Calculated properties

| Compound | Space group | System | Theory | Remark | Isotropic ¹⁷⁷Hf hyperfine coupling a [MHz] | Axial ¹⁷⁷Hf hyperfine coupling b (A∥ = a + 2b) [MHz] |
|---|---|---|---|---|---|---|
| beta-silicon nitride | - | point defect Hf$_{Si}$, charge -1, spin 1/2, about Cs symmetry, nucleus: Hf with 5 N at 2.00 to 2.72 Å, part of the defect and with the most spin | r²SCAN on HSE06 geometries | hardly checked against measurements for such a metal; the orbital term is left out, and may be large; the isotropic part lacks core polarization | 35.9 | 13.2 |
| baddeleyite-type hafnia | - | point defect Co$_{i}$, charge +1, spin 1, about Ci symmetry, nucleus: Hf with 7 O at 2.03 to 2.27 Å, 4.7 Å from the atom with the most spin, mean of 2 alike | PBEsol on HSE06 geometries | hardly checked against measurements for such a metal; the isotropic part lacks core polarization | 1.66 | 0.26 |
| ordered Hf$_{0.5}$Zr$_{0.5}$O$_{2}$ | #7 | point defect Sb$_{Hf}$, polar orthorhombic phase, Hf and Zr in alternate (001) planes, charge -2, spin 1/2, about C1 symmetry, nucleus: Hf with 7 O at 2.01 to 2.22 Å, 3.44 Å from the atom with the most spin | r²SCAN on HSE06 geometries | hardly checked against measurements for such a metal; this charge is never the stable one; a lower, rearranged state exists; the isotropic part lacks core polarization | 12.5 | -0.72 |
| hafnon (hafnium silicate) | - | (V$_{O}$ + V$_{Si}$) complex, charge -1, spin 1/2, about C1 symmetry, nucleus: Hf with 8 O at 1.92 to 2.37 Å, 4.48 Å from the atom with the most spin | hybrid DFT (HSE06) | this charge is never the stable one; the isotropic part lacks core polarization | 5.63 | 0.66 |
| IGZO | #10 | (Hf$_{In}$ + V$_{In}$) complex, Ga and Zn ordered in rows, charge -1, spin 1/2, on the In site with 6 O at a mean 2.19 Å and the In site with 6 O at a mean 2.19 Å, about C1 symmetry, nucleus: Hf with 6 O at 1.96 to 2.25 Å, part of the defect, 5.24 Å from the atom with the most spin | r²SCAN on HSE06 geometries | the isotropic part lacks core polarization | -0.18 | 0.02 |
| α-quartz SiO2 | P3221 | Hf on Si's site next to a vacancy of O, charge +1, spin 1/2, about C1 symmetry, nucleus: Hf with 3 O at 1.88 Å, part of the defect, 3.02 Å from the atom with the most spin | r²SCAN on HSE06 geometries | this charge is never the stable one; the isotropic part lacks core polarization | 382 | 24.8 |